| Compound | Space group | Case | Method | Remark | Result |
|---|---|---|---|---|---|
| sulvanite-type copper vanadium telluride | P-43m | vacant vanadium site, in the growth regime where the defect forms most readily | r²SCAN+rVV10 with HSE06 band edges | further charges may be stable | E_form (E_F at midgap) 1.57 eV |
| SrYAgTe3 | Cmcm | (010) surface, ending in Sr over 2 Te | r²SCAN+rVV10 | - | E_surf 0.55 J/m^2 |
| monoclinic copper gallium aluminum selenide (Cu3GaAl2Se6) | C2 | vacant Se site, 4c position, (x, y, z) = (0.08, 0.12, 0.17), growth chemical potentials minimizing the defect's E_form | r²SCAN with HSE06 band edges | - | E_form (E_F at midgap) 2.20 eV |
| 1T-tin diselenide | P-3m1 | vacant Se site | r²SCAN+rVV10 with HSE06 band edges | further charges may be stable | (2+/1+) level relative to the valence band maximum 0.81 eV; (2+/1+) level's depth below the conduction band minimum 0.49 eV; (1+/0) level relative to the valence band maximum 0.85 eV; (1+/0) level's depth below the conduction band minimum 0.45 eV |
| Ca2AuSb | Fm-3m | Ge on Sb's site, in the growth that favours it most | r²SCAN+rVV10 with HSE06 band edges | - | E_form (E_F at midgap) 0.18 eV |
| rhombohedral SrBiMnFeO6 | R3 | (11-20) surface plane, terminated by O over O and O, from the bulk band edges | r²SCAN+U | - | ionization potential 6.38 eV |
| cubic NdPt2 intermetallic | Fd-3m | (331) surface plane, terminated by a half-occupied layer of Pt over Nd | DFT (r2SCAN) | - | outward relaxation of surface Pt atoms relative to the slab center -0.27 angstrom |
| trigonal VOSe | P3m1 | - | r²SCAN+rVV10 | - | magnetic moment 0.39 μB per atom |
| orthorhombic CH3N5OZn | Pbcm | - | r²SCAN+rVV10 | - | exfoliation energy per unit area 30.3 meV Å⁻²; E_exf 46 meV per atom; monolayer IP 5.16 eV; electron affinity E_EA of the free-standing monolayer 1.17 eV |
| monoclinic C12H16CaK2N12O16 | C2/m | La-for-Ca substitution | r²SCAN+rVV10 with HSE06 band edges | further charges may be stable | unpaired-spin count for q = +1 0.00; unpaired-spin count for q = 0 1 |
| Ba2AsSe3Br | Pnma | N on Se's site, site 8d at 0.21 0.0 0.42 | hybrid DFT (HSE06) | - | (1+/0) level relative to the valence band maximum 0.13 eV; (1+/0) level's depth below the conduction band minimum 2.46 eV; (0/1-) level relative to the valence band maximum 1.02 eV; (0/1-) level's depth below the conduction band minimum 1.57 eV |
| monoclinic Al(OH)2Br·2H2O | C2/c | (010) surface plane, terminated by 2 H over 2 O, from the bulk band edges | hybrid DFT (HSE06) | - | electron affinity 1.16 eV |
| HfZrO4 | Cmmm | neutral Hf vacancy, Hf-rich | DFT (r2SCAN) | - | defect formation enthalpy ΔH_f 16.77 eV |
| orthorhombic lanthanum thulium oxide (LaTmO3) | Pnma | interstitial La | r²SCAN with HSE06 band edges | further charges may be stable | ZPL (h⁺ capture at q = +1) 4.34 eV; Franck-Condon shift d_FC for capture of a hole by a center of charge +1 0.99 eV; vertical emission energy for radiative hole capture by the +1 state 3.35 eV; PL FWHM (300 K, hole capture, initial charge +1) 0.60 eV |
| monoclinic Ag2ZnSiS4 | Pc | vacant S site, Wyckoff site 2a, x = 0.82, y = 0.34, z = 0.72 | hybrid DFT (HSE06) | further charges may be stable | (2+/0) level relative to the valence band maximum 0.91 eV; (2+/0) level's depth below the conduction band minimum 2.04 eV |
| trigonal BiGaTeO6 | P312 | Ga-on-Te antisite | r²SCAN with HSE06 band edges | - | unpaired-spin count for q = -2 1; unpaired-spin count for q = -3 0.00 |